Calculated properties

According to DFT-r2SCAN, Sc7V9O24 (#1) has a density of 4.37 g/cm³, an energy above competing phases of 28 meV/atom and a cohesive energy of 6.61 eV/atom.
According to the study of doping limits (r2SCAN, against HSE06's band edges), chalcopyrite BeSnAs2 (I-42d) has a n-type doping limit below the conduction-band bottom of 0.08 eV, a p-type doping limit above the valence-band top of -0.36 eV and a lower doping limit of -0.36 eV.
According to r2SCAN+rVV10, SrPd2Zn2 (I4/mmm) has a volume of 19.6 Å³/atom.
At the optB86b-vdW level, ScTiSe4 (P2/m) shows a net moment of 0.00 μB/atom.